{"compound": "tin cadmium zinc selenide Sn₂CdZnSe₄", "space_group": "I4̄2m, no. 121", "method": "revM06", "cell volume per atom [Å³/atom]": 31.5}